DFT results

[MS1] monoclinic Ca₂NbN₃ (C2/c, #15): average volume per atom = 15.6 Å³ per atom
[r²SCAN] cubic AgSnSb (F4̄3m, #216): average volume per atom = 26.3 Å³ per atom
[MACE-MPA-0 (machine-learned potential)] orthorhombic LaPd₂ZnHg (F222, #22): average volume per atom = 21.3 Å³ per atom
[rVV10] orthorhombic TaCoTe₅ (Cmcm, #63): average volume per atom = 27.2 Å³ per atom
[r²SCAN] orthorhombic Ti₂CoNiGe₂ (Pmc2₁, #26): average volume per atom = 13.6 Å³ per atom
[PBEsol] tetragonal Lu₂SeS (P4/mmm, #123): average volume per atom = 20.1 Å³ per atom
[HSE06] Ir5RhPt2Al8 (Fmmm): average volume per atom = 13.6 Å³ per atom
[Stillinger-Weber (force field)] monoclinic Hg₃SeTe₂ (Cm, #8): average volume per atom = 31.8 Å³ per atom
[PBEsol] In2NbVO8 (Amm2): average volume per atom = 14.2 Å³ per atom
[r2SCAN+D4] tetragonal CaMgGa₃ (I4̄m2, #119): average volume per atom = 20.4 Å³ per atom
[HSE06] rhombohedral La₃AlS₆ (R3, #146): average volume per atom = 25.4 Å³ per atom
[HSE06] monoclinic Sr₃Au₂Sn₄ (C2/m, #12): average volume per atom = 28.8 Å³ per atom